Simulation summary

At the r2SCAN+D3(BJ) level, a Pb-on-Ga substitution in hexagonal ordered In0.5Ga0.5S (space group P63mc) (25% Pb-doped) (remark: doubtful) shows a unit cell dimension c of 16.12 Å and a per-atom volume change ΔV/V_0 of 2.906 %.

At the DFT (PBE) level, Ba substituting for K (6-fold site) in Rb2K2OBr2 (space group Imm2) (25% Ba) (remark: doubtful) shows a unit cell dimension c of 17.68 Å, a mean shortest interatomic distance from the doping site of 2.296 Å and a per-atom volume change ΔV/V_0 of 4.072 %.

At the rev-vdW-DF2 level, a Sb-on-Sn substitution (site 3 of 3) in tetragonal Sn3CuO4 (space group P4mm) (1 in every 12 substituted) (remark: doubtful) shows a unit cell dimension c of 8.909 Å.

At the rVV10 level, rhombohedral SnI2 (space group R-3m) (remark: doubtful) shows a unit cell dimension c of 21.07 Å.

At the DFT (PBE) level, an O-on-F substitution (10-fold site) in rhombohedral YNaF4 (space group R-3m) (25% O-doped) (remark: doubtful) shows a unit cell dimension c of 19.49 Å, a ⟨d_NN⟩ (dopant site, 10-fold coordination) of 2.610 Å and a per-atom volume change ΔV/V_0 of 2.133 %.

According to DFT (PBE), a Ge-on-As substitution in tetragonal GaAs (space group I-4m2) (25% Ge-doped, under +1% (001) epitaxial strain) (remark: doubtful) has a unit cell dimension c of 5.761 Å and a per-atom volume change ΔV/V_0 of 0.747 %.

According to DFT (PBE), an I-on-Te substitution (site 6 of 6) in trigonal As2SbTe3 (space group P3m1) (1 in every 18 substituted) (remark: doubtful) has a unit cell dimension c of 23.39 Å.

At the PBE+D3(BJ) level, AlBNSb (space group P-6m2) (remark: doubtful) shows a unit cell dimension c of 6.134 Å.